First-principles data

Task: estimate the RPBE//rev-vdW-DF2 result for the reaction Al(N(CH3)2)(CH3)2* → Al(CH3)2* + N(CH3)2* on Mo(110) (remark: this method puts whole depositions too far uphill).
Answer: reaction energy (each species adsorbed separately) -0.15 eV

Task: estimate the RPBE//r2SCAN+rVV10 result for the reaction H* + H* → H2(g) (recombinative desorption) at the two atoms of the upper terrace's last dimer (Si-H and Ge-H) on stepped Si(001)-(2×1) (rebonded SB steps, otherwise clean) (4.73 nm² cell) (remark: not checked against measurements; other bonds change too; the steps were kept buckled, though a level form with spins is lower in some methods).
Answer: reaction energy (to the separated products) 1.13 eV

Task: estimate the PBE0-D3(BJ) on r2SCAN+rVV10 geometries result for the reaction Si-O + H2O → Si-OH + H-O of one molecule with one Si-O bond in Hf2Si2O5N2 (amorphous) (at one 1.64 Å bond picked for a low transition state, with the attacked Si bonded to 3 O and 1 N, and the leaving O to 1 Si and 2 Hf at angles of 90° and 138° to the bond) (remark: the same calculation in r2SCAN+rVV10 missed its lab check on reaction energies; a learned potential made the glass; other bonds change too; the search is unsure in glasses with a metal; the attacked bond doesn't fully break).
Answer: reaction energy (from the free gas and the empty glass, negative if favourable) -0.37 eV

Q: What does r2SCAN+rVV10 give for the reaction Hf(OtBu)4 → C16H35HfO4* + H* (by C-H scission; Hf(OtBu)4 = tetrakis(tert-butoxo)hafnium) at a full inhibitor layer of 3-hexyne (bound by hexyne → C6H9* + ½ H2; 3.4 per nm²), less one molecule per cell, on clean W(110) surface (1.48 nm² cell) (remark: not checked against measurements)?
A: The reaction energy (from the separated reactants to the adsorbed products) is -1.15 eV.

Q: What does optB88-vdW//rev-vdW-DF2 give for the reaction Ir(Cp)* → Ir* + (Cp)* on Ir(211) (remark: this method puts whole depositions too far uphill)?
A: The reaction energy (each species adsorbed separately) is -0.01 eV.

Task: estimate the optB88-vdW//r2SCAN+rVV10 result for the reaction [C4H9S]* + Hf(NMe2)4 → NMe2* + [C4H9S]Hf(NMe2)3 (Hf(NMe2)4 = tetrakis(dimethylamido)hafnium) at a full inhibitor layer of butanethiol (bound by BuSH + OH* → C4H9S* + H2O; 3.1 per nm²), less one molecule per cell, on amorphous Ta2O5 with 4.7 OH/nm² (1.27 nm² cell) (remark: not checked against measurements; one patch of a glass that a learned potential made; the slab has a lower form).
Answer: reaction energy (from the separated reactants to the adsorbed products) -1.72 eV and reaction energy (from the separated reactants to the separated products) -0.21 eV

Task: estimate the ωB97M-V//r2SCAN+rVV10 result for the reaction N-H* + MoO2Cl2 → N-MoO2Cl* + HCl at a full inhibitor layer of benzotriazole (bound by benzotriazole + NH2* → C6H4N3* + NH3; 3.4 per nm²) on amorphous Si3N4 surface with 4.3 NH2 nm⁻² and 4.3 NH nm⁻² (1.16 nm² cell) (remark: not checked against measurements; its edge-sharing tetrahedra may be unusually reactive; one patch of a glass that a learned potential made; other bonds change too; the by-product is still bonded; the slab has a lower form).
Answer: reaction energy (from the separated reactants to an intermediate that still holds the by-product) -0.25 eV

Task: estimate the optB88-vdW//rev-vdW-DF2 result for CH3C(CH)NC(CH3)(O)NC(CH2)CH2* → CH3C(CH)NC(CH3)NC(CH2)CH2* + O* on Cu(111) (remark: not checked against measurements).
Answer: reaction energy (each species adsorbed separately) -0.70 eV

Q: What does optB88-vdW//rev-vdW-DF2 give for Cl atom transfer from adsorbed AlCl2I to the Al-terminated Al3Ta(110) surface, leaving AlClI* (remark: this method puts whole depositions too far uphill)?
A: The reaction energy (each species adsorbed separately) is 0.46 eV.

Task: estimate the r2SCAN+rVV10//rev-vdW-DF2 result for the decomposition of chemisorbed or physisorbed Ti(NH2)F2 to surface-bound Ti(NH2)F and F on N/Ti-terminated TiN(100) (remark: this method puts whole depositions too far uphill).
Answer: reaction energy (each species adsorbed separately) 0.63 eV

Q: What does optB88-vdW//r2SCAN+rVV10 give for the reaction Hf(NMe2)4 → C8H23HfN4* + H* (by C-H scission; Hf(NMe2)4 = tetrakis(dimethylamido)hafnium) at a full inhibitor layer of butanethiol (bound by BuSH → C4H9S* + ½ H2; 5.7 per nm²), less one molecule per cell, on bare Ru(0001) (1.57 nm² cell) (remark: not checked against measurements; a product has no bond to the surface, and might desorb)?
A: The reaction energy (from the separated reactants to the adsorbed products) is 0.42 eV.

Task: estimate the rev-vdW-DF2 result for the surface reaction AlI_ad → Al_ad + I_ad on the Al termination of Al3Ti(110) (remark: this method puts whole depositions too far uphill).
Answer: reaction energy (each species adsorbed separately) 0.14 eV

Task: estimate the RPBE//rev-vdW-DF2 result for SiBr2CH3* → SiBrCH3* + Br* on the Si-terminated C54-TiSi2(111) surface (remark: not checked against measurements).
Answer: reaction energy (each species adsorbed separately) -0.12 eV

Q: What does r2SCAN+rVV10//rev-vdW-DF2 give for the reaction RhF6* + Si* → RhF5* + SiF* on Si-terminated MnP-type RhSi(011) (axes b < a < c) (remark: this method puts whole depositions too far uphill)?
A: The reaction energy (each species adsorbed separately) is -2.67 eV.

Task: estimate the ωB97M-V//r2SCAN+rVV10 result for the reaction [C2F3O2]* + MoO2Cl2 → Cl* + [C2F3O2]MoO2Cl at a full inhibitor layer of CF3COOH (bound by CF3COOH + OH* → C2O2F3* + H2O; 3.4 per nm²), less one molecule per cell, on amorphous SiO2 with 4.1 OH/nm² (1.45 nm² cell) (remark: not checked against measurements; one patch of a glass that a learned potential made; the slab has a lower form).
Answer: reaction energy (from the separated reactants to the adsorbed products) 0.01 eV and reaction energy (from the separated reactants to the separated products) 0.53 eV

Task: estimate the r2SCAN+rVV10//rev-vdW-DF2 result for the reaction SiCl2* → SiCl* + Cl* on Ni-terminated δ-Ni2Si(100) (axes b < a < c) (remark: not checked against measurements).
Answer: reaction energy (each species adsorbed separately) -0.01 eV

Task: estimate the RPBE//rev-vdW-DF2 result for the rearrangement of surface-bound C6 from its cyclic to its open-chain isomer on the Rh (111) facet (chain-C6: a chain of bare carbon atoms, ring-C6: a ring of bare carbon atoms) (remark: not checked against measurements).
Answer: reaction energy (each species adsorbed separately) -0.43 eV

Task: estimate the optB88-vdW//rev-vdW-DF2 result for the elementary step CH3NH* + * → CH3* + NH* on tetragonal WSi2(112) with Si termination (remark: not checked against measurements).
Answer: reaction energy (each species adsorbed separately) -0.82 eV

Q: What does optB88-vdW//rev-vdW-DF2 give for the reaction HI* → H* + I* on Al/Ni-terminated NiAl(110) precovered with 4.3 I per nm² (0.94 nm² cell) (remark: not checked against measurements)?
A: The reaction energy (each species adsorbed separately) is -1.05 eV.

Task: estimate the rev-vdW-DF2//r2SCAN+rVV10 result for the etch step (*Si)GeCl3 + Cl(g) → *Si• + GeCl4(g) (Cl• breaking the last Ge-Si back bond, from the Ge side; once the site has reacted with 2 Cl2; Ge in place of the reacting Si atom) on Si(100)-(2×1), with one Cl on each dimer atom (1.18 nm² cell) (remark: not checked against measurements; includes the strain of a crowded layer; its electronic state is in doubt; without the halogen atom's spin-orbit coupling).
Answer: reaction energy (from the separated reactants to the adsorbed products, before desorption) -3.86 eV

Q: What does optB88-vdW//r2SCAN+rVV10 give for the reaction O-[C4H12NSi]* + MoCp2H2 → O-MoH(C5H5)2* + [C4H12NSi]H (MoCp2H2 = bis(cyclopentadienyl)dihydridomolybdenum) at a full inhibitor layer of bis(dimethylamino)dimethylsilane (bound by SiMe2(NMe2)2 + H* → SiC4H12N* + C2H7N; 1.8 per nm²) on amorphous Al2O3 with 7.2 OH/nm² (1.11 nm² cell) (remark: not checked against measurements; one patch of a glass that a learned potential made; the separated products may be too high; the slab has a lower form)?
A: The reaction energy (from the separated reactants to the separated products) is 1.87 eV.

Task: estimate the optB88-vdW//rev-vdW-DF2 result for the reaction CH2N* → HCN* + H* on Si-terminated Mo5Si3(110) (remark: not checked against measurements).
Answer: reaction energy (each species adsorbed separately) 0.46 eV

Task: estimate the r2SCAN+rVV10 result for the reaction Si-O + HF → Si-F + H-O of one molecule with one Si-O bond in H-free amorphous silicon oxycarbide with 9 at.% C (Si42C10O64 model) (mean over 3 typical bonds) (remark: this method missed its lab check on reaction energies; the glass is a bond-switching model; at some sites the attacked bond doesn't fully break).
Answer: reaction energy (from the free gas and the empty glass, negative if favourable) 0.24 eV

Task: estimate the r2SCAN+rVV10//rev-vdW-DF2 result for CH3NH* dissociation to CH3* + NH* on NbSi2(10-12)-Si (remark: not checked against measurements; the surface itself rearranges).
Answer: reaction energy (each species adsorbed separately) -0.77 eV